Simulation summary

## Si(110) slab with every first-layer Si singly terminated by H, F atom (in F2HN, which has no bond to the surface; bonded to N; one of 2 alike) of reacted NF3 (split into F2HN (with H from the slab, with no bond to the surface) and F (on Si)), coverage 0.80 per nm²
r2SCAN ΔSCF on r2SCAN+rVV10 geometries results
remark: not checked against measurements; other products may be lower
initial-state contribution to the F 1s core-level shift relative to F bonded to N in gas-phase NF<sub>3</sub>: -1.21 eV

## pristine hexagonal La<sub>2</sub>O<sub>3</sub>(0001), F atom (in ClF; bonded to Cl) of reacted ClF3 (split into ClF (on La) and 2 × F (on La)), coverage 0.83 per nm²
r2SCAN ΔSCF on r2SCAN+rVV10 geometries results
remark: not checked against measurements; other products may be lower
initial-state term of the F 1s core-level binding-energy shift relative to F with an Cl neighbour in gaseous ClF<sub>3</sub>, averaged over 3 such atoms: -0.99 eV